First-principles data

| formula | symmetry | theory | result |
|---|---|---|---|
| ordered Zn₃In₀.₂₅Ga₁.₇₅ | R3̄m | r2SCAN | CIELAB lightness 95; CIELAB a* (+ red, − green) 0.00; CIE 1976 b* coordinate 0.00; colour coordinate C* (CIELAB) 1 |
| Sc₄PtAu₃ | Pmm2 | r2SCAN | worst-axis resistivity scaling figure of merit ρ_0 × λ 18.1 ×10⁻¹⁶ Ω m² |
| K₂SeCl₄ | I4/mmm | HSE06 | calculated electronic band gap 3.31 eV |
| Ba3Y2O5Cl2 | I4/mmm | r2SCAN with spin–orbit coupling | valence-band spin-splitting energy 0.00 meV; α (VB spin splitting) 0.00 eV Å; conduction-band spin splitting Δ_c 0.00 meV; CB spin-splitting coefficient α 0.00 eV Å |